First-principles data

Cu1 Si3 Sr2(0 1 0) surface (Fmmm) was studied in r2SCAN meta-GGA, where its γ<sub>surf</sub> equals 1.19 J/m2.
Within r2SCAN+rVV10, without spin-orbit coupling, over all directions, Ba3 Hf1 O15 Ta4 (Pc) is found to have an average electron effective mass of 1.08 m0.
Within r2SCAN meta-GGA, Ca1 Sn3(2 1 1) surface (Pm-3m) is found to have a γ<sub>surf</sub> of 0.53 J/m2.
Within r2SCANh, Al35 As18 P18 W1 (Pm) is found to have a volume of 21.6 Å^3/atom.